First-principles data

crystal	system	method	isotropic ¹³C hyperfine coupling constant [MHz]	axial component b of the carbon-13 hyperfine tensor (A∥ = a + 2b) [MHz]	local spin population from Voronoi analysis [electrons]
cubic diamond (C)	Ge(C)–V(C) center, charge 0, spin 1, about D3d symmetry, nucleus: C with 4 C at 1.53 to 1.55 Å, 2.44 Å from the atom with the most spin, mean of 12 alike	DD-PBE0 on HSE06 geometries	4.49	1.29	0.017